DFT results

1. monoclinic CsIn$_{2}$K$_{3}$O$_{8}$Sc$_{2}$ in C2/m, No. 12: hybrid DFT (HSE06) ΔH$_{mix}$ relative to K$_{2}$ScInO$_{4}$ (P2/m) and Cs$_{2}$ScInO$_{4}$ (P2/m) 20.00 meV per atom
2. triclinic CsInKO$_{4}$Sc in P-1, No. 2: DFT-PBEsol ΔH$_{mix}$ relative to K$_{2}$ScInO$_{4}$ (P2/m) and Cs$_{2}$ScInO$_{4}$ (P2/m) 20.17 meV per atom